DFT results

- Ag$_2$ZnSnTe$_4$ (silver zinc tin telluride) [I$\bar{4}$], temperature: 300: Boltzmann equation in PBEsol PBEsol-BTE average phonon linewidth normalized by frequency at 300 K 3.37 %, interband tunnelling share of κ$_{lat}$ at 300 K (Boltzmann equation, PBEsol functional) 3.40 %